First-principles data

[vdW-DF-cx] CoCuF4 (#113), 2 + 2 superlattice (remark: doubtful: it includes the strain energy of another functional's geometry): E_form = -1.67 eV per atom
[HSE06] Pd2AlCu (#51), 2 + 2 superlattice: E_form = -0.74 eV per atom
[HSE06] Hf3Si (#223) (remark: doubtful: it includes the strain energy of another functional's geometry): E_form = -0.22 eV per atom
[PBEsol] Eu2Ir3Pt (#166): E_form = -0.67 eV per atom
[rSCAN] MoBO4 (I-4) (remark: doubtful: it includes the strain energy of another functional's geometry): E_form = -2.13 eV per atom
[PET-OMat-S (machine-learned potential)] AuCuAgS2 (#59), 2 + 2 superlattice: E_form = -0.06 eV per atom
[r²SCAN] HfZrIn6 (#107), 1 + 1 superlattice: E_form = -0.24 eV per atom
[r²SCAN] SrPb2 (P-3m1): E_form = -0.53 eV per atom
[RPA@r2SCAN] Ti2Ir2SiGe (#187): E_form = -0.78 eV per atom
[PET-OMat-S (machine-learned potential)] Ti6NbMoCu4 (#47), 1 + 1 superlattice: E_form = -0.06 eV per atom
[r²SCAN] Bi2VSbO8 (#13), 2 + 2 superlattice: E_form = -1.80 eV per atom
[PET-MAD-S 1.6 (machine-learned potential)] LaYOs4 (#51), 2 + 2 superlattice: E_form = -0.17 eV per atom
[r²SCAN] Na2SrSeS (#156), 3 + 3 superlattice: E_form = -1.71 eV per atom
[PBEsol] MgZnSn2Sb4 (#82), 3 + 3 superlattice: E_form = -0.05 eV per atom
[HSE06] Ta2Ti2WRu3 (#123), 4 + 4 superlattice: E_form = -0.58 eV per atom
[AM05] Cr10SnGe (#65), 1 + 1 superlattice (remark: doubtful: it includes the strain energy of another functional's geometry): E_form = 0.06 eV per atom